Calculated properties

crystal & case & method & remark & result \\
\hline
•Si≡N3 defect near the Si₃N₄/GaN(11̄00) interface & 4.5 Å into the amorphous Si3N4 from interface 1 & HSE06 & one site in one model; a metastable level; this method missed its lab check & 0/-1 trap level above the GaN valence band edge 3.21 eV; E_CBM(GaN) − ε(0/-1) 0.00 eV; (0/-1) charge transition level above the a-Si₃N₄ VBM 2.45 eV; CTL (0/-1) depth below the a-Si₃N₄ CBM 2.00 eV \\
V_O–H complex near the SiO₂/polar GaN interface & 1.2 Å into the amorphous SiO2 from interface 1, the Ga face, (0001), of GaN against SiO2 & TASK & one site in one model; the passivant doesn't stay bonded at the defect; includes a wider rearrangement of the stack; the same calculation in HSE06 missed its lab check & +3/+1 trap level above the GaN valence band edge 0.88 eV \\
near-interface V_Ga at Al₂SiO₅/GaN(0001) & 3.5 Å into the GaN from interface 1, the Ga face, (0001), of GaN against Al2SiO5 & HSE06 & one site in one model; this method missed its lab check & -2/-3 trap level above the GaN valence band edge 2.41 eV \\
V_Ga + 3 H near the Al₂O₃/GaN(0001) interface & 0.8 Å into the GaN from interface 1, the Ga face, (0001), of GaN against Al2O3 & r2SCAN & one site in one model; a metastable level in HSE06; the defect moves or rebonds away from this site; includes a wider rearrangement of the stack; an unsure charge correction; its depth differs with its charge; the same calculation in HSE06 missed its lab check & +5/+4 trap level above the GaN valence band edge 0.09 eV \\